crystal  system  theory  remark  result
chlorinated α-Al2O3(0001), with 5.1 terminal Cl and 5.1 bridging OH per nm²  Al atom (in C4H10AlO; bonded to O and C, and to 3 O of the surface) of the adsorbed product of the step O-H* + AlMe2(OiPr) → O-AlMe(OiPr)* + CH4, at a coverage of 0.73/nm²  r²SCAN on r²SCAN+rVV10 geometries  the product may have lower forms  Bader charge of Al (ground state) 2.40 e; Bader charge of Al (with the core hole, counting its charge) 2.65 e; adsorbate's gain of Bader electrons with the core hole (which overstates the charge transfer) 0.35
bare, unpassivated (10-10) AlN  surface Al atom (bonded to 4 N, and to Zr of the adsorbate; 1.0 Å below the adsorbate-free surface's top heavy atom) beside reacted ZrCp(NMe2)3 (split into C9H17N2Zr (on Al and N) and C2H6N (on Al)), at a coverage of 0.59/nm²  r²SCAN on r²SCAN+rVV10 geometries  other products may be lower  Bader charge of Al (ground state) 2.38 e; Bader charge of Al (with the core hole, counting its charge) 2.64 e